Calculated properties

[HSE03] Ta2BP (space group P63/mmc), neutral P vacancy, 32-atom cell: mean density of states in a window of roughly ±0.4 eV centred on E_F = 0.239 states/eV per atom
[r2SCAN meta-GGA] VRuCoSi3 (space group R3m): mean density of states in a window of roughly ±0.4 eV centred on E_F = 0.554 states/eV per atom
[r²SCAN+rVV10] tetragonal Ba2TiRuO6 (space group I4/mmm): mean density of states in a window of roughly ±0.4 eV centred on E_F = 0.224 states/eV per atom, spin polarisation of the electronic states near the Fermi level = -98.04 %, max. atomic spin moment m_s = 1.248 Bohr magnetons
[r²SCAN+D3(BJ)-ATM] monoclinic NbTi3O8 (space group Cm): mean density of states in a window of roughly ±0.4 eV centred on E_F = 0.516 states/eV per atom